compound; space group; functional; density of states within about 0.4 eV of the Fermi energy [states/eV per atom]
Pd5Pb3; Pbam; PBE; 0.477